DFT results

Task: estimate the MACE-MPA-0 (machine-learned potential) result for CoAgCu3 in R3m, #160.
Answer: G_Hill 47.04 GPa, isotropic Young's modulus in the Voigt–Reuss–Hill (VRH) scheme 125.8 GPa, elastic constant C11 220.4 GPa, elastic constant C12 109.1 GPa, elastic constant C13 71.28 GPa and elastic constant C33 215.8 GPa

Task: estimate the DFT-LDA result for TlK2InCl4 in P2/m, #10.
Answer: G_Hill 9.67 GPa, isotropic Young's modulus in the Voigt–Reuss–Hill (VRH) scheme 25.81 GPa, VRH Poisson's ratio 0.335, polycrystalline P-wave velocity 3.189 km/s and transverse elastic wave velocity in the polycrystal 1.588 km/s

Task: estimate the PET-OMat-S (machine-learned potential) result for RuPt2NiAl4 in Cmmm, #65.
Answer: G_Hill 64.87 GPa, isotropic Young's modulus in the Voigt–Reuss–Hill (VRH) scheme 173.9 GPa, VRH Poisson's ratio 0.340, polycrystalline P-wave velocity 5.185 km/s, transverse elastic wave velocity in the polycrystal 2.550 km/s and Debye temperature from elastic constants 356.4 K

Task: estimate the Stillinger-Weber (force field) result for ZnHgSSe in Cc.
Answer: G_Hill 27.22 GPa, isotropic Young's modulus in the Voigt–Reuss–Hill (VRH) scheme 72.31 GPa, highest zone-center phonon frequency of the computed cell 431.7 cm^-1, ΔH_mix relative to Hg2SSe (I-42d) and Zn2SSe (I-42d) 9.626 meV atom⁻¹, VRH Poisson's ratio 0.328 and polycrystalline P-wave velocity 4.032 km/s

Q: What does MACE-MPA-0 (machine-learned potential) give for La4Pt4SbP3 in Imm2, #44?
A: The G_Hill is 40.12 GPa, the isotropic Young's modulus in the Voigt–Reuss–Hill (VRH) scheme is 106.3 GPa, the VRH Poisson's ratio is 0.325, the polycrystalline P-wave velocity is 4.025 km/s, the transverse elastic wave velocity in the polycrystal is 2.048 km/s and the Debye temperature from elastic constants is 242.3 K.

Q: What does DFT (PBEsol) give for ordered LaSb0.25As0.75 in Pm-3m, #221?
A: The G_Hill is 38.40 GPa, the isotropic Young's modulus in the Voigt–Reuss–Hill (VRH) scheme is 96.69 GPa, the highest zone-center phonon frequency of the computed cell is 169.6 cm^-1, the ΔH_mix relative to LaSb (Fm-3m) and LaAs (Fm-3m) is 36.91 meV atom⁻¹, the VRH Poisson's ratio is 0.259 and the polycrystalline P-wave velocity is 4.337 km/s.

Q: What does PET-MAD-S 1.6 (machine-learned potential) give for Zr4N3 in R-3m, #166 (remark: doubtful: the cell is unstable against strain in DFT)?
A: The G_Hill is 100.1 GPa, the isotropic Young's modulus in the Voigt–Reuss–Hill (VRH) scheme is 249.4 GPa, the elastic constant C11 is 310.4 GPa, the elastic constant C12 is 82.37 GPa, the elastic constant C13 is 98.99 GPa and the elastic constant C33 is 293.4 GPa.

Task: estimate the rVV10 result for Zn2OCl2 in P-3m1, #164.
Answer: G_Hill 9.20 GPa, isotropic Young's modulus in the Voigt–Reuss–Hill (VRH) scheme 25.84 GPa, elastic constant C11 94.52 GPa, elastic constant C12 76.20 GPa and elastic constant C13 17.37 GPa

Task: estimate the rigid-ion Morse (force field) result for calcium zirconate in R3c, #161.
Answer: G_Hill 87.67 GPa, isotropic Young's modulus in the Voigt–Reuss–Hill (VRH) scheme 227.1 GPa, elastic constant C11 314.6 GPa, elastic constant C12 138.1 GPa, elastic constant C13 137.2 GPa and elastic constant C33 227.4 GPa
As measured, CaZrO3 (Pnma) has a Young's modulus of 180 GPa (ceramic).

Q: What does HSE06 hybrid DFT give for Ti6Al2O in Fm-3m, #225?
A: The G_Hill is 75.16 GPa, the isotropic Young's modulus in the Voigt–Reuss–Hill (VRH) scheme is 192.8 GPa, the elastic constant C11 is 199.0 GPa, the elastic constant C12 is 122.0 GPa, the elastic constant C44 is 117.4 GPa and the VRH Poisson's ratio is 0.282.

Task: estimate the PET-MAD-S 1.6 (machine-learned potential) result for TiCd2 in P4/nmm, #129.
Answer: G_Hill 17.62 GPa, isotropic Young's modulus in the Voigt–Reuss–Hill (VRH) scheme 48.87 GPa, elastic constant C11 135.2 GPa, elastic constant C12 38.20 GPa, elastic constant C13 53.41 GPa and elastic constant C33 92.17 GPa

Task: estimate the DFT (PBEsol) result for BaMoPO6 in P312, #149 (remark: not the ground state).
Answer: G_Hill 44.15 GPa, isotropic Young's modulus in the Voigt–Reuss–Hill (VRH) scheme 117.4 GPa, elastic constant C11 252.0 GPa, elastic constant C12 141.1 GPa, elastic constant C13 55.05 GPa and elastic constant C33 129.9 GPa

Task: estimate the DFT (PBEsol) result for CsK2Bi in Fm-3m, #225.
Answer: G_Hill 8.27 GPa, isotropic Young's modulus in the Voigt–Reuss–Hill (VRH) scheme 20.31 GPa, elastic constant C11 19.74 GPa, elastic constant C12 8.80 GPa and elastic constant C44 10.91 GPa

Q: What does DFT (PBEsol) give for SrCd2TeO6 in R-3, #148?
A: The G_Hill is 56.74 GPa, the isotropic Young's modulus in the Voigt–Reuss–Hill (VRH) scheme is 146.4 GPa, the elastic constant C11 is 212.5 GPa, the elastic constant C12 is 92.38 GPa and the elastic constant C13 is 68.13 GPa.

Q: What does revPBE0 give for Zn2Cd2SSeTe2 in Fmm2, #42?
A: The G_Hill is 20.27 GPa, the isotropic Young's modulus in the Voigt–Reuss–Hill (VRH) scheme is 53.33 GPa, the highest zone-center phonon frequency of the computed cell is 253.7 cm^-1, the ΔH_mix relative to Cd4SSeTe2 (I-42m) and Zn4SSeTe2 (I-42m) is 11.98 meV atom⁻¹, the VRH Poisson's ratio is 0.316 and the polycrystalline P-wave velocity is 3.782 km/s.

Task: estimate the SevenNet-0 (machine-learned potential) result for Ba2SrSc4O9 in R-3m, #166.
Answer: G_Hill 61.69 GPa, isotropic Young's modulus in the Voigt–Reuss–Hill (VRH) scheme 158.1 GPa, elastic constant C11 222.2 GPa, elastic constant C12 78.24 GPa, elastic constant C13 58.83 GPa and elastic constant C33 247.1 GPa

Q: What does PET-OMAD-S (machine-learned potential) give for Mo2Ru2CN in Imm2, #44?
A: The G_Hill is 107.6 GPa, the isotropic Young's modulus in the Voigt–Reuss–Hill (VRH) scheme is 287.2 GPa, the VRH Poisson's ratio is 0.335, the polycrystalline P-wave velocity is 6.593 km/s, the transverse elastic wave velocity in the polycrystal is 3.287 km/s and the Debye temperature from elastic constants is 484.0 K.

Task: estimate the SevenNet-0 (machine-learned potential) result for YZrBi in P4/nmm.
Answer: G_Hill 16.74 GPa, isotropic Young's modulus in the Voigt–Reuss–Hill (VRH) scheme 46.47 GPa, elastic constant C11 85.21 GPa, elastic constant C12 73.50 GPa, elastic constant C13 54.69 GPa and elastic constant C33 88.49 GPa

Task: estimate the r2SCAN meta-GGA result for Si in Ia-3 (at 2 GPa).
Answer: G_Hill 78.64 GPa, isotropic Young's modulus in the Voigt–Reuss–Hill (VRH) scheme 187.5 GPa, elastic constant C11 210.3 GPa, elastic constant C12 47.10 GPa, elastic constant C44 76.73 GPa and VRH Poisson's ratio 0.192
Experiment gives Si (Fd-3m) at ambient pressure a shear modulus of 64.1 GPa, a Young's modulus of 160 GPa (298 K) and a Poisson's ratio of 0.22 (298 K).

Task: estimate the MACE-MPA-0 (machine-learned potential) result for NbMoPtAl5 in Pmm2, #25.
Answer: G_Hill 66.11 GPa, isotropic Young's modulus in the Voigt–Reuss–Hill (VRH) scheme 174.2 GPa, VRH Poisson's ratio 0.318, polycrystalline P-wave velocity 5.912 km/s, transverse elastic wave velocity in the polycrystal 3.056 km/s and Debye temperature from elastic constants 411.1 K

Q: What does DFT (PBEsol) give for B4PAsSb2 in Pmm2, #25?
A: The G_Hill is 106.6 GPa, the isotropic Young's modulus in the Voigt–Reuss–Hill (VRH) scheme is 249.3 GPa, the VRH Poisson's ratio is 0.170, the empirically predicted hardness H_V is 16.09 GPa and the polycrystalline P-wave velocity is 7.031 km/s.

Q: What does DFT (PBEsol) give for Nb2S5 in C2/c, #15?
A: The G_Hill is 37.20 GPa, the isotropic Young's modulus in the Voigt–Reuss–Hill (VRH) scheme is 90.99 GPa, the VRH Poisson's ratio is 0.223, the polycrystalline P-wave velocity is 5.021 km/s, the transverse elastic wave velocity in the polycrystal is 2.998 km/s and the Debye temperature from elastic constants is 364.9 K.

Task: estimate the MACE-MPA-0 (machine-learned potential) result for Al3NP2 in Imm2, #44.
Answer: G_Hill 54.36 GPa, isotropic Young's modulus in the Voigt–Reuss–Hill (VRH) scheme 140.8 GPa, VRH Poisson's ratio 0.295, empirically predicted hardness H_V 8.209 GPa, polycrystalline P-wave velocity 8.497 km/s and transverse elastic wave velocity in the polycrystal 4.578 km/s

Task: estimate the PET-MAD-S 1.6 (machine-learned potential) result for Hf2SnGeO8 in Cmmm, #65.
Answer: G_Hill 112.2 GPa, isotropic Young's modulus in the Voigt–Reuss–Hill (VRH) scheme 288.3 GPa, VRH Poisson's ratio 0.285, polycrystalline P-wave velocity 6.803 km/s, transverse elastic wave velocity in the polycrystal 3.728 km/s and Debye temperature from elastic constants 546.7 K

Task: estimate the DFT (PBEsol) result for CsGeSbBr6 in P312, #149.
Answer: G_Hill 3.66 GPa, isotropic Young's modulus in the Voigt–Reuss–Hill (VRH) scheme 9.97 GPa, elastic constant C11 20.17 GPa, elastic constant C12 12.39 GPa and elastic constant C13 9.13 GPa

Q: What does MACE-MPA-0 (machine-learned potential) give for TaRuPtNi in Pmmm, #47?
A: The G_Hill is 135.8 GPa, the isotropic Young's modulus in the Voigt–Reuss–Hill (VRH) scheme is 350.4 GPa, the VRH Poisson's ratio is 0.290, the polycrystalline P-wave velocity is 5.450 km/s, the transverse elastic wave velocity in the polycrystal is 2.962 km/s and the Debye temperature from elastic constants is 404.6 K.

Q: What does PET-OMAD-S (machine-learned potential) give for ordered InAs0.8Sb0.2 in Imm2, #44?
A: The G_Hill is 23.34 GPa, the isotropic Young's modulus in the Voigt–Reuss–Hill (VRH) scheme is 60.55 GPa, the VRH Poisson's ratio is 0.297, the empirically predicted hardness H_V is 3.524 GPa, the polycrystalline P-wave velocity is 3.796 km/s and the transverse elastic wave velocity in the polycrystal is 2.038 km/s.

Task: estimate the SevenNet-0 (machine-learned potential) result for SrIr2O6 in P-31m, #162.
Answer: G_Hill 25.16 GPa, isotropic Young's modulus in the Voigt–Reuss–Hill (VRH) scheme 68.54 GPa, elastic constant C11 149.2 GPa, elastic constant C12 104.6 GPa, elastic constant C13 64.01 GPa and elastic constant C33 74.11 GPa

Task: estimate the PET-OMat-S (machine-learned potential) result for Cs2MnCl4Br2 in I4/mmm.
Answer: G_Hill 4.45 GPa, isotropic Young's modulus in the Voigt–Reuss–Hill (VRH) scheme 11.44 GPa, elastic constant C11 17.26 GPa, elastic constant C12 5.43 GPa, elastic constant C13 5.89 GPa and elastic constant C33 11.66 GPa

Q: What does PET-OMat-S (machine-learned potential) give for ScGa2N3 in Imm2, #44?
A: The G_Hill is 64.56 GPa, the isotropic Young's modulus in the Voigt–Reuss–Hill (VRH) scheme is 169.6 GPa, the VRH Poisson's ratio is 0.313, the polycrystalline P-wave velocity is 6.942 km/s, the transverse elastic wave velocity in the polycrystal is 3.620 km/s and the Debye temperature from elastic constants is 516.6 K.

Q: What does PET-OMAD-S (machine-learned potential) give for CuAgZnGeS4 in I-4, #82?
A: The G_Hill is 26.34 GPa, the isotropic Young's modulus in the Voigt–Reuss–Hill (VRH) scheme is 70.77 GPa, the elastic constant C11 is 95.04 GPa, the elastic constant C12 is 64.58 GPa, the elastic constant C13 is 64.76 GPa and the elastic constant C33 is 101.2 GPa.

Q: What does PET-OMat-S (machine-learned potential) give for Pt3Au6Zn2Hg in Cmm2, #35?
A: The G_Hill is 21.74 GPa, the isotropic Young's modulus in the Voigt–Reuss–Hill (VRH) scheme is 61.89 GPa, the highest zone-center phonon frequency of the computed cell is 167.7 cm^-1, the ΔH_mix relative to PtAu2Zn (P4mm) and PtAu2Hg (P4mm) is 18.04 meV atom⁻¹, the VRH Poisson's ratio is 0.424 and the polycrystalline P-wave velocity is 3.101 km/s.